First-principles data

formula & space group & case & method & result \\
\hline
Cd1 Cu2 Sn1(11-20) surface & P-6m2, #187 & t_film = 8.4 Å & PBE & DOS within ~0.2 eV of EF 0.491 states/eV per atom \\
Al2 Ni1 & Immm, #71 & - & PBE & DOS within ~0.2 eV of EF 0.266 states/eV per atom; average Fermi velocity 7.721 10⁵ m/s \\
Ni1 Pt1 Si1(100) surface & I-4m2, #119 & t_film = 3.9 Å & PBEsol & DOS within ~0.2 eV of EF 0.524 states/eV per atom \\
Li1 O1 S1 V1 & R3m, #160 & - & PBEsol & DOS within ~0.2 eV of EF 0.315 states/eV per atom; average Fermi velocity 2.576 10⁵ m/s \\